Calculated properties

| compound | system | method | remark | result |
|---|---|---|---|---|
| interstitial O near the interface of Al2O3 on GaN(0001) | 3.8 Å into the amorphous Al2O3 from interface 1, the Ga face, (0001), of GaN against Al2O3, bonded to 2 Al + 1 O at charge 0, bonded to 3 Al at charge -2 | HISS | one site in one model; the same calculation in HSE06 missed its lab check | thermodynamic charge-state transition energy (0/-2) from the valence band top of GaN 1.42 eV |
| N vacancy near the pseudomorphic Al0.5Ga0.5N/GaN(0001) interface | 0.9 Å into the GaN from interface 2 (N-face (000-1) GaN against Al0.5Ga0.5N), site bonded to 1 Al + 3 Ga | HISS | one site in one model; the same calculation in HSE06 missed its lab check | thermodynamic charge-state transition energy (+3/+1) from the valence band top of GaN 0.95 eV; thermodynamic charge-state transition energy (+1/0) from the valence band top of GaN 3.68 eV; thermodynamic charge-state transition energy (0/-1) from the valence band top of GaN 3.85 eV |
| oxygen vacancy near the Al2SiO5/GaN(0001) interface | 1.1 Å into amorphous Al2SiO5 from interface 2 (N face, (000-1), of GaN) | HISS | one site in one model; a metastable level in HSE06; the same calculation in HSE06 missed its lab check | thermodynamic charge-state transition energy (+1/0) from the valence band top of GaN 2.19 eV |
| a Ga dangling bond (backed by three N) with Mg in place of the Ga near the interface of Si3N4 on the polar faces of GaN | 0.6 Å into the GaN from interface 1, the Ga face, (0001), of GaN against Si3N4 | TASK | one site in one model; the defect moves or rebonds away from this site; the same calculation in HSE06 missed its lab check | thermodynamic charge-state transition energy (0/-2) from the valence band top of GaN 2.84 eV |
| Ga vacancy near the GaN(1-100)/SiO2 interface | 3.4 Å into the GaN from interface 2, site bonded to 4 N | TASK | one site in one model; one charge is only metastable; the defect moves or rebonds away from this site; the same calculation in HSE06 missed its lab check | thermodynamic charge-state transition energy (+2/0) from the valence band top of GaN -0.08 eV |
| interstitial O in the near-interface region of the HfO2/GaN(0001) system | 5.4 Å into the GaN from interface 2, the N face, (000-1), of GaN against HfO2, bonded to 4 Ga at charge +2, bonded to 2 Ga + 1 N at charge 0 | HSE06 | one site in one model; a metastable level; includes a wider rearrangement of the stack; the defect moves or rebonds away from this site; this method missed its lab check | thermodynamic charge-state transition energy (+2/+1) from the valence band top of GaN 1.51 eV; (+2/+1) charge transition level below the CBM of GaN 1.70 eV; thermodynamic transition level ε(+2/+1) relative to the valence band maximum of amorphous HfO2 2.14 eV; E_CBM(a-HfO2) − ε(+2/+1) 3.42 eV; thermodynamic charge-state transition energy (+1/0) from the valence band top of GaN 1.31 eV; (+1/0) charge transition level below the CBM of GaN 1.90 eV |